Simulation summary

non-crystalline InGaZnO4, O atom (bonded to 1 In, 1 Ga and 1 Zn; 2.42 Å from the defect) at interstitial H (charge +1; as a hydroxyl; nearest metals Ga at 2.4 Å, Zn at 2.5 Å, Zn at 2.7 Å, Zn at 2.8 Å and Ga at 3.0 Å); r2SCAN meta-GGA (remark: not checked against measurements; a learned potential made the glass; without the cell's charged background, about 0.2 eV higher per unit of positive charge; with the core hole its sign may differ); ΔE_B(O 1s, initial state) with respect to the pristine-film O average 0.10 eV; O 1s binding energy shift without final-state effects, relative to the same atom in the absence of the defect 0.12 eV